First-principles data

O vacancy with added NH near the interface of amorphous Al2O3 on ZnO(11-20), 0.5 Å into the amorphous Al2O3 from interface 1 | TASK (remark: one site in one model; shallow levels aren't counted; its depth differs with its charge) | stable charge state at the VBM of ZnO 2 e | stable charge state for the Fermi level at the ZnO conduction band minimum 0.00 e